First-principles data

RPBE ΔSCF on r²SCAN+rVV10 geometries predicts that a C atom (bonded to 3 H and C) of intact adsorbed HNEtMe on bare CoSi2(111), ending in a Si-Co-Si trilayer (coverage 0.91 per nm²) (remark: not checked against measurements; the hole is probably overscreened in this small cell) has a core-level C 1s binding-energy shift (relative to C bonded to 3 H and C in gaseous HNEtMe, after adding the adsorbate-free surface's work function) of 0.24 eV.
r²SCAN+rVV10//rev-vdW-DF2 predicts that SiF2 adsorbed on Si-terminated HfSi(210) (axes b < c < a) (remark: the same calculation in rev-vdW-DF2 missed its lab check on binding energies) has an adsorption free energy in the harmonic approximation at 200 °C and 10 Pa of -0.93 eV, an adsorption free energy in the harmonic approximation at 300 °C and 10 Pa of -0.68 eV and an adsorption free energy in the harmonic approximation at 400 °C and 10 Pa of -0.42 eV.
PBEsol ΔSCF on HSE06 geometries gives an In atom (bonded to 5 O at 2.07 to 2.19 Å; 2.7 Å from the defect's centre; 6.1 Å into the amorphous InGaZnO4 from the interface) at an O vacancy with added 2 H (charge +4; 6.3 Å into the amorphous InGaZnO4 from the interface) in a stack of all-amorphous Al2O3-on-InGaZnO4 stack (remark: atoms' shifts narrowly missed their lab check; one small model of the interface; includes a wider rearrangement of the stack; an unsure alignment; the passivant doesn't stay bonded at the defect) a ΔBE (In 3d, same atom, with defect minus without) of 0.60 eV, an initial-state component of the In 3d CLS vs. the same atom in the defect-free cell of 0.61 eV and an In 3d chemical shift due to final-state effects, relative to the same atom in the defect-free system of -0.01 eV.
rev-vdW-DF2//r²SCAN+rVV10 predicts that the reaction O-H* + BEt3 → O-BEt2* + C2H6 (first ligand exchange) on OH-terminated α-cristobalite SiO2(101) with 4.9 OH nm⁻² as single silanols (1.63 nm² supercell) (remark: r2SCAN+rVV10 missed its lab check on barriers) has an intrinsic activation energy (adsorbed state to transition state) of 0.91 eV, an E(TS) − E(separated reactants) of 0.41 eV, an E(TS) − E(adsorbed products) of 2.23 eV and an overall activation energy (maximum energy increase from any state to any later state, including desorption) of 0.91 eV.
r2SCAN meta-GGA predicts that the metal atom (of those within 4 Å) whose 1s level changes most at interstitial H (charge +1) in amorphous In-Ga-Zn oxide (In:Ga:Zn = 1:4:1) (remark: such values missed their lab check; a learned potential made the glass; some sites include a lasting rearrangement of the glass) has a maximum magnitude of C_Q(⁷¹Ga) over 24 such Ga sites of 38.1 MHz, a SD (1σ) of absolute ⁷¹Ga C_Q values (24 Ga sites) of 6.0 MHz, a mean ⁷¹Ga NQCC magnitude C_Q, averaged over the 15 sites bonded to 4 O of 18.7 MHz and a mean ⁷¹Ga NQCC magnitude C_Q, averaged over the 9 sites bonded to 5 O of 20.3 MHz.
r²SCAN+rVV10 gives a surface Si atom (bonded to Si and 4 Ti, and to Ga of the adsorbate; level with the adsorbate-free surface's top heavy atom) beside reacted GaCl3 (split into Ga (on Si) and 3 × Cl (on Ti)) on bare (001) surface of C54-TiSi2 (adsorbed at a surface density of 0.64 × 10¹⁴ per cm²) (remark: the thin slab distorts; the surface is metastable, as it has a lower form; other products may be lower) a d(Si–Si) of 2.52 Å, a minimum bond distance r_min(Si–Ti) of 2.56 Å, a longest Si–Ti bond length of 2.82 Å and a bond length between surface Si and adsorbate Ga of 2.66 Å.
harmonic transition-state theory on rev-vdW-DF2 gives the elementary step C2H2* → 2 CH* on a CoAl(110) slab exposing both Al and Co and precovered with 4.4 CO/nm² (surface cell area 0.91 nm²) (remark: this method missed its lab check on clean surfaces' barriers) a log10 of the forward rate constant in s⁻¹ at 200 °C of -5.3, a log10 of the forward rate constant in s⁻¹ at 300 °C of -2.1, a log10 of the forward rate constant in s⁻¹ at 400 °C of 0.2 and a log10 of the reverse rate constant in s⁻¹ at 300 °C, per site at unit coverages of 3.1.
HSE06-D3(BJ)//r²SCAN+rVV10 gives the etch step F(g) → F (on the site's own Ge), with none of the surface's bonds parted (the first reaction of F• near the Ge-Ge back bond of (*Ge)3GeCl) on chlorine-terminated germanium (111) with one Ge-Cl bond per top-layer atom (1.25 nm² surface cell) (remark: this method missed its lab check on barriers; a barrierless path may exist; a state is metallic, and so sensitive to the k-mesh; another bond may react more easily; its electronic state is in doubt; semilocal DFT tends to lower or remove radicals' barriers; the etchant has already bound at the start; the saddle may be that of another motion) an E_a from the start of the path of 0.14 eV and a ΔE‡ measured from the separated reactants of -1.91 eV.
r²SCAN+rVV10 predicts that a shorted capacitor of polar (Pca21) Hf0.5Zr0.5O2 (001) on Ti-ended TiN(111) and under Nb-ended NbN(111) (8 cation planes thick, ordered alloy, rock-salt TiN and rock-salt NbN strained to fit the film, abrupt single-domain model, polarization counted from cubic fluorite) (remark: not checked against measurements; an electrode reconstructed) has an up-polarity energy with respect to down polarity of -0.41 J m-2 and a top-electrode bias that makes the up and down polarization states degenerate, to first order of 0.43 V.
RPBE on rescaled rev-vdW-DF2 geometries predicts that Rh substituting for one Si atom in the top layer of the Ni/Si-terminated NiSi(111) surface (off-site relaxation of Rh, indices for a cell with b < a < c) (remark: the same calculation in rev-vdW-DF2 missed its lab check on pure metals; a host atom moved far off its site) has a formation energy of substitutional Rh on the Si site (referenced to the elemental solids) of 0.48 eV and an impurity segregation energy, E(this site) − E(same site type 4.9 Å deep) of -1.02 eV.
LC-ωPBE-D3(BJ)/SMD//B3LYP-D4 with no outer waters gives the aqueous conversion of [Pd(C2H7NO)2]²⁺ (square planar, singlet, ligand bound by 2 alcohol OH and 2 amine N, protonated at coordinated alcohol O ×2) to [Pd(C2H7NO)2(H2O)]²⁺ (square planar, singlet, ligand bound by 1 alcohol OH and 2 amine N, protonated at alcohol O and coordinated alcohol O) (balanced by liquid water; ligand, in any protonation state: ethanolamine) (remark: not checked against measurements) a Gibbs energy change under standard-state conditions at 25 °C of 14.0 kJ mol⁻¹.
harmonic transition-state theory on RPBE//rev-vdW-DF2 predicts that the transfer of one hydrogen atom from HCOOH* to the surface, leaving COOH*, on Ru(10-15) initially covered with 1.8 Cp rings/nm² (surface cell area 1.69 nm²) (remark: any barrier to entering the layer is left out; no saddle, as the path falls straight to the products) has a log10 of the unblocked reaction probability per gas-surface encounter at 300 °C (no blocking by the layer) of -0.3.
HSE06 hybrid DFT gives a defect pair of a F interstitial defect and a substitutional Al impurity at the Ga site in wurtzite gallium nitride (charge 0, spin 1/2, about Cs symmetry, nucleus: N with 4 Ga at 1.92 to 1.96 Å, 2.79 Å from the atom with the most spin, mean of 2 alike) (remark: this charge is never the stable one) a ¹⁴N isotropic hyperfine coupling constant of 2.23 MHz, a ¹⁴N anisotropic hyperfine constant b (A∥ = a + 2b) of 1.18 MHz, a C_Q(¹⁴N) of -0.53 MHz, a nuclear quadrupole coupling asymmetry η of 0.28, a site spin magnetisation (Voronoi-cell integration) of 0.017 electrons and a spin-up minus spin-down s occupation in the atom's PAW sphere of 0.001 electrons.
CCSD(T)//ωB97X-D3(BJ) predicts that the electron-induced dipolar dissociation of gaseous ZrCl3(OAc) into Cl⁻ and ZrCl2(OAc)⁺ (remark: not checked against measurements) has a thermochemical threshold E_th(0 K) of 7.96 eV.
HSE06 hybrid DFT predicts that a defect pair of a substitutional Cl impurity at the O site and a substitutional Be impurity at the Ga site in monoclinic gallium oxide (charge +1, spin 1/2, on the Ga site with 4 O at a mean 1.84 Å and the O site with 3 Ga at a mean 1.91 Å, about C1 symmetry, nucleus: Cl with 1 Be at 2.15 Å and 2 Ga at 2.36 to 2.40 Å, part of the defect, 2.89 Å from the atom with the most spin) (remark: the isotropic part lacks core polarization; in a test radical the isotropic part was over 25% off the all-electron value) has a ³⁵Cl A-tensor eigenvalue with the smallest absolute value of -1.43 MHz, a principal component of A(³⁵Cl) with the second-largest magnitude of -1.50 MHz and a largest-magnitude principal value of the ³⁵Cl hyperfine tensor of 13.0 MHz.
ωB97X-D3(BJ) gives the post-reaction complex for the gas-phase ligand metathesis GaH2(C2H5) + BH3 → GaH3 + BH2CH2CH3 (calculated as a singlet) a B–C separation for the bond created by the reaction of 1.59 Å and a B-C Mayer bond order (bond formed by the reaction) of 1.09.
RPBE//r²SCAN+rVV10 gives the etch step *OH + *OH → *O + H2O(g) (H2O forming from OH and a neighbouring OH; once the site has reacted with 2 HCl) on bare bixbyite In2O3(111) (1.78 nm² cell) (remark: not checked against measurements; a better way to the gas may need less; the initial surface may have a lower form) an overall activation energy (maximum energy rise from any state to any later state, desorption included) of 1.91 eV.
r2SCAN meta-GGA gives wurtzite ZnO with Na on 4.17% of the cation sites and compensating vacancies on 2.08% of the O sites (stress-free, one quasi-random Zn46Na2O47 cell, uniform polarization reversal through the layered hexagonal structure) (remark: the same calculation in r2SCAN+rVV10 missed its lab check; real films switch at far lower fields) a forward-switching intrinsic E_c, from the steepest gradient of the energy–polarization path of 16.9 MV/cm and a backward intrinsic coercive field (maximum-slope estimate from the switching path) of 17.3 MV/cm.
optB86b-vdW predicts that a bilayer of BiTeBr (Te-Bi-Br from the bottom) midway between AbC AcB and AbC BaC stacking (stacking written from the bottom layer up, anion sites capitalized) (remark: not checked against measurements; sensitive to the choice of valence shells) has a total energy relative to the AbC AcB stacking of 18.56 meV per unit cell and a d_int (distance between the layers' facing atomic planes) of 3.229 Å.
r²SCAN+rVV10 gives the etch step *OH + *OH → *O + H2O(g) (H2O forming from OH and a neighbouring OH; once the site has reacted with 2 HCl) on bixbyite-structured Y2O3 (111) surface without adsorbates (1.94 nm² surface cell) (remark: not checked against measurements; the initial surface may have a lower form) an energy change on reaction to the separated products of 3.52 eV and a reaction energy with the products still on the surface, before desorption of 2.13 eV.
HSE06 on r²SCAN geometries predicts that an O atom (bonded to 1 In and 2 Zn; 2.92 Å from the defect) at an O vacancy (charge +2; the missing O was bonded to 2 In and 1 Ga; nearest metals In at 2.3 Å, Ga at 2.6 Å, In at 2.8 Å, Zn at 3.0 Å and In at 3.8 Å) in a-In–Ga–Zn–O with cation ratio In:Ga:Zn = 4:1:1 (remark: such values missed their lab check; a learned potential made the glass) has a nuclear quadrupole coupling constant C_Q of ¹⁷O of 5.02 MHz.
r²SCAN on r²SCAN+rVV10 geometries predicts that the reaction Ta-O + HCl → Ta-Cl + H-O of one molecule with one Ta-O bond in a-Ta2O5 (for cleavage of one 2.01 Å bond selected for a low transition-state energy, where the attacked Ta has 5 O neighbors and the departing O has 3 Ta neighbors, with angles of 100° and 141° to the bond at that O) (remark: barely checked against measurements; a learned potential made the glass; probably about 0.2 eV too low, to judge by coupled cluster on molecules; the search is unsure in glasses with a metal; the attacked bond doesn't fully break) has a transition-state energy relative to the gas-phase molecule and pristine glass of 0.69 eV and a ΔE‡ relative to the molecule's lowest minimum beside the bond of 0.27 eV.
r²SCAN + one-dimensional multiphonon theory with HSE06 coupling predicts that a defect pair of a substitutional N impurity at the O site and a substitutional Li impurity at the Zn site in IGZO (P2/m, No. 10) (ordered cation arrangement, O site bonded to 2 Ga and 2 Zn at 2.03 Å on average, net magnetization 1 μB (q = +1), 0 μB (q = 0)) (remark: one charge is never the lowest (negative U); the spin is unsure; from an extrapolated curve; such values missed their lab check badly, and real capture can be far faster) has a direct multiphonon hole capture cross-section at 300 K, charge state 0 of 3.5e-15 cm².
binary-encounter-Bethe (BEB) theory on G0W0 levels//ωB97X-D3(BJ) gives gaseous GeF4(NHMe2) (name: (dimethylamine)tetrafluorogermanium) (remark: not checked against measurements) a position of the maximum in the electron ionisation cross-section of 98 eV.
LC-ωPBE-D3(BJ)/SMD//B3LYP-D4 gives the aqueous cleavage of the Zn-O bond of Zn(OH)(H2O)2-OZn(OH)(H2O)2 (a cluster model of an oxide of In, Ga, Zn or Sn, such as IGZO or ITO) by NH2OH (by its O) (extra explicit waters: 3, etchant: 1 M, path: new group binds to the metal first) (remark: this method missed its lab check; the change with temperature is unreliable; the metal has fewer neighbors than in many solids, so may react far more easily than its film; the metal may hold too few waters; ωB97M-V's barriers on metals are below measured ones; forms with a further bridge, which can be much lower, were left out) a base-10 logarithm of the per-bond Eyring rate in s⁻¹ at 80 °C and an etchant concentration of 1 mol L⁻¹ of 7.7.
ωB97M-V/SMD//B3LYP-D4 predicts that Si–H bond cleavage in the silicon cluster model SiH(SiH3)(OH)-H by OH⁻ in aqueous solution (3 additional explicit H₂O, etchant at 1 mol L⁻¹, associative reaction path) (remark: this method missed its lab check; the change with temperature is unreliable) has a maximum Gibbs energy rise from the reactants or any minimum to a later transition state at 80 °C of 53.2 kJ mol⁻¹ and a base-10 logarithm of the per-bond Eyring rate in s⁻¹ at 80 °C and an etchant concentration of 1 mol L⁻¹ of 5.0.
r²SCAN+rVV10 gives the etch reaction MnCl2(s) + Hacnac(g) → MnCl(acnac)(g) + HCl(g) (acnac = 4-iminopent-2-en-2-olate) of bulk MnCl2 (R-3m) an overall energy of reaction per atom etched of 2.24 eV.
HISS predicts that a substitutional Ti impurity at the Cd site in zinc-blende cadmium telluride (F-43m, No. 216) (spin magnetic moments of 1 and 2 μB in charge states +1 and 0, respectively) has a generalized coordinate change ΔQ, charge states +1/0 of 3.31 amu^½ Å and a max. atomic displacement, +1/0 of 0.11 Å.
HSE06 hybrid DFT predicts that a defect pair of a substitutional Li impurity at the Al site and a substitutional Be impurity at the Al site in wurtzite aluminum nitride (P6_3mc, No. 186) (charge -1, spin 1, about C1 symmetry, nucleus: Al with 4 N at 1.85 to 1.92 Å, 3.09 Å from the atom with the most spin) (remark: the isotropic part lacks core polarization) has a ²⁷Al principal hyperfine constant A_ii (smallest in magnitude) of -12.2 MHz, a principal ²⁷Al hyperfine coupling of second-largest magnitude of -13.6 MHz and a ²⁷Al principal hyperfine constant A_ii (largest in magnitude) of -13.9 MHz.
r2SCAN meta-GGA gives Mn on Zn's site in Zn4SeS3 (P-43m) (an ordered alloy) a manganese Bader net charge at a total defect charge of +1 of 1.26 e and a manganese Bader net charge at a total defect charge of 0 of 1.20 e.
harmonic transition-state theory on r²SCAN+rVV10//rev-vdW-DF2 gives the reaction Ni(iPr-dad)2* → Ni(CH3CH(CH3)NCHCHNC(CH3)CH3)(iPr-dad)* + H* on Al/Ni-terminated NiAl(110) precovered with 0.6 iPr-dad per nm² (1.64 nm² cell, iPr-dad: 1,4-diisopropyl-1,4-diazabutadiene) (remark: the same calculation in rev-vdW-DF2 missed its lab check on clean surfaces' barriers; any barrier to entering the layer is left out; may be too fast, as any rise to the separated fragments isn't counted) a log10 of the unblocked reaction probability per gas-surface encounter at 300 °C (no blocking by the layer) of -0.1.
r²SCAN+rVV10//rev-vdW-DF2 predicts that the reaction 2 AlH3(N(CH3)3)(g) + WO2Cl2(g) → W(s) + 2 AlCl(g) + 4/3 N(CH3)3(g) + 2 CO(g) + 6 H2(g) + 1/3 N2(g) (remark: this method missed its lab check, putting depositions too far uphill) has a ΔE_rxn (electronic) of 6.99 eV, a free energy of reaction, ΔG_r, at 200 °C and a partial pressure of 1 bar for each gas of 0.58 eV, a free energy of reaction, ΔG_r, at 300 °C and a partial pressure of 1 bar for each gas of -0.56 eV and a free energy of reaction, ΔG_r, at 400 °C and a partial pressure of 1 bar for each gas of -1.71 eV.